Calculated properties

With rev-vdW-DF2, we obtain for C₂H₄ adsorbed on the Ru(101̄1) surface a shortest interfacial C–Ru bond, adsorbate C to surface Ru of 2.15 angstrom, a r_max(C–H), adsorbate-internal bonds of 1.14 angstrom and an internal C-C bond length of the adsorbate of 1.46 angstrom.